Simulation summary

According to r2SCAN, Mg3CdRh4Ge2 (Cm) has a DOS near EF (about ±0.4 eV) of 0.405 states/eV per atom and a highest Γ-point phonon frequency of the simulation cell of 322.6 cm⁻¹.
At the r²SCAN+D3(BJ) level, Al2Ge4O11 (P-1) shows a mean atomic volume of 13 Å3/atom.
According to HSE06, ZrV4W (F-43m) (at 3 GPa) (remark: without LO-TO splitting) has a highest phonon wavenumber at q = 0 (without LO–TO splitting) of 326 cm⁻¹.
At the LDA level, yttrium orthoniobate (YNbO4) (P2/c) (remark: doubtful: it includes the strain energy of another functional's geometry) shows a heat of formation of -3.6 eV/atom.
According to HSE06, In2BSb3 (I-4m2) has a theoretical bandgap energy of 0.0 eV.
In experiments on YAl3 (hexagonal, high-temperature), the density is 3.6 g/cm³. At the r2SCAN level, L12 yttrium trialuminide shows a mass per unit volume of 3.693 g/cc, an average nearest-neighbour interatomic distance of 3.000 Å, a unit cell dimension a of 4.243 Å and a shortest interatomic distance involving Al of 3.000 Å.
According to PBEsol+D3, 3C-carborundum (F-43m) (+0.5% biaxial strain in the (110) plane) has a strain energy per atom of 0.925 meV per atom and a direction-averaged in-plane stress σip (positive for tension) of 2.793 GPa.
At the PBEsol+DMFT level, ScCo2Al (Fm-3m) shows a largest lasting magnetic moment of any d shell in the paramagnetic regime of 0.077 μB, an instantaneous d-shell moment (maximum over sites) of 1.376 μB and a quasiparticle mass renormalization of 1.272.